[DFT-r2SCAN] SrTcO3 (Imma), neutral O vacancy (4-fold site), 30-atom cell: density of states within about 0.4 eV of the Fermi level = 0.535 states/eV per atom
[HSE03+SOC] (101̄1) ScYO₃ surface (R3̄), film thickness 18.2 Å (remark: doubtful: it includes the strain energy of another functional's geometry): surface energy = 1.73 J/m²
[DFT-HSE06] Sn2Ge9Si5 (Cm), Bi substituting for Ge (site 2 of 9), 1 in 27: density of states within about 0.4 eV of the Fermi level = 0.150 states/eV per atom
[DFT (LDA)] Sb₆S₄Se₂Te₃ (Cm), sheet, N = 2 layers (remark: doubtful): ionization potential = 4.97 eV
[r²SCAN+D3(BJ)-ATM] InGa6AlP8 (P1), neutral P vacancy (site 4 of 8), 32-atom cell: theoretical gap between filled and empty levels = 0.000 eV
[OFR2] beta-Ga₂Se₃ (remark: doubtful: it includes the strain energy of another functional's geometry): energy of formation = -0.63 eV per atom [observed: Ga2Se3 (phase not stated): formation enthalpy = -406 kJ/mol]
[DFT-HSE06] (100) Pt₈Ti surface (I4/mmm), film thickness 4.1 Å: theoretical band gap = 0.00 eV
[MACE-MPA-0 (machine-learned potential)] Sc2As (P4/nmm): shear modulus (Hill average) = 51.03 GPa, Young's modulus (Hill average) = 127.5 GPa, elastic constant C11 = 134.0 GPa, elastic constant C12 = 64.93 GPa, elastic constant C13 = 45.44 GPa, elastic constant C33 = 185.8 GPa
[mBEEF] ordered Ge₀.₁₂₅Si₀.₈₇₅ (R3̄m), As incorporated on the Ge sublattice, biaxially strained by +0.8% in the (0001) plane ({111} in cubic notation), 25% replaced by arsenic: density of states within about 0.4 eV of the Fermi level = 0.429 states/eV per atom
[DFT-HSE06] PbTe (P63/mmc): theoretical band gap = 0.42 eV [observed: PbTe (phase not stated): band gap = 0.31 eV (300 K, at L point)]
[DFT-HSE06] Mo₃Ta₃CN₅ (P2): theoretical band gap = 0.00 eV
[DFT-r2SCAN] Nb2Mo (I4/mmm): volume = 17.1 Å³ per atom
[DFT-r2SCAN] (010) Fe₂YLaCGe₂ surface (Cm), film thickness 10.0 Å (remark: doubtful): density of states within about 0.2 eV of the Fermi level = 0.417 states/eV per atom, spin polarisation near the Fermi level = 2.17 %, largest spin moment on one atom = 2.162 μB
[PET-OMat-S (machine-learned potential)] HfSrSb₂ (R3̄m): elastic constant C44 = 43.08 GPa, Poisson's ratio (Hill average) = 0.283, longitudinal speed of sound in a polycrystal = 3.538 km/s, transverse speed of sound in a polycrystal = 1.948 km/s, elastic Debye temperature = 207.4 K
[optB88-vdW] Hf₃Si₂ (P4/mbm), Cd incorporated on the Hf sublattice (6-fold site), 1 out of 18: density of states within about 0.4 eV of the Fermi level = 0.598 states/eV per atom
[DFT-HSE06] haydeeite (MgH₆Cu₃O₆Cl₂), P incorporated on the O sublattice, 1 out of 18: substitution energy = 4.95 eV
[DFT-PBEsol] ordered Ta₀.₂₅Nb₁.₇₅C (Cm), small pair separation (remark: doubtful: the cells may differ in a second way, such as a distortion that only some of them made, so their differences needn't come from the stated change): interaction energy of the pair (negative for attraction) = -0.068 eV
[HISS] Sn₄Pt₃RhCa₂ (P4̄m2): density of states within about 0.4 eV of the Fermi level = 0.337 states/eV per atom
[SevenNet-l3i5 (machine-learned potential)] ReGa3 (P42/mnm): energy of formation = -0.09 eV per atom
[PET-OMat-S+D3(BJ) (machine-learned potential)] ordered BaPdSe₁.₅S₀.₅ (Pm): transverse speed of sound in a polycrystal = 1.767 km/s, elastic Debye temperature = 195.7 K
[DFT-PBEsol] Fe₄ScAs₂ (P4₂/mnm): lattice constant a = 6.950 Å, lattice constant c = 3.708 Å, density = 7.756 g/cm³, mean distance to the nearest neighbour = 2.376 Å, shortest distance between two atoms = 2.308 Å
[optB86b-vdW] NiSe₂ (P3̄m1), sheet, 1L (remark: doubtful: the gap is so narrow that the bands may be crossed or inverted): theoretical band gap = 0.05 eV
[DFT-HSE06] AlAsSiS, In incorporated on the Al sublattice in a sheet, 1 out of 12: substitution energy = 0.82 eV
[DFT-PBEsol] Mn₂MgF₆ (R3̄): shear modulus (Hill average) = 13.77 GPa, Young's modulus (Hill average) = 32.73 GPa, elastic constant C11 = 39.00 GPa, elastic constant C12 = 19.09 GPa, elastic constant C13 = -3.96 GPa, elastic constant C33 = 57.22 GPa